Calculated properties

DFT (r2SCAN) predicts that HfVO$_4$ (space group I4$_1$md, No. 109) has a near-Fermi-level density of states (DOS, window half-width ≈ 0.4 eV) of 0.264 states/eV per atom, a spin polarisation in the vicinity of the Fermi level of 99.93 % and a largest on-site spin moment of 1.032 Bohr magnetons.
DFT (LDA) predicts that ordered Pd$_2$In$_{0.5}$Ga$_{0.5}$ (space group P$\bar{6}$m2, No. 187) has a formation energy of -0.54 eV per atom.
HSE06@PBE gives Li2Mg2CS (space group P4mm) a calculated bandgap energy of 1.90 eV.
DFT (PBE) predicts that NaAg3Cl4 (space group P-43m) has a calculated bandgap energy of 1.86 eV.